clean Ru(0001) vs. SiOCH modelled as methylated a-SiO$_{2}$ with 2.8 Si-CH$_{3}$/nm² and 1.4 OH/nm², initial uptake of tricarbonyl(trimethylenemethane)ruthenium after the inhibitor acetylacetone (enol) (100 Pa; a full layer wherever it stays), precursor supplied at 10 Pa / transition-state theory on rev-vdW-DF2//r2SCAN+rVV10 (no better than guessing on published processes) (remark: this method missed its lab check on sticking probabilities; first steps on ideal surfaces, not a film's selectivity; one patch of a glass that a learned potential made; the limits are for a further step that takes 1 s or no time; the slab may have a lower form; this approach missed its lab check on selectivity; uptake on Ru(0001) is rough; uptake on SiOCH may be too low) / lower estimate of log10 of the relative uptake rate, Ru(0001) vs. SiOCH, at T = 250 °C -0.3 / lower estimate of log10 of the relative uptake rate, Ru(0001) vs. SiOCH, at T = 350 °C -0.3 / upper limit of the log10 uptake-rate ratio Ru(0001)/SiOCH at 250 °C 2.1 / upper limit of the log10 uptake-rate ratio Ru(0001)/SiOCH at 350 °C 3.8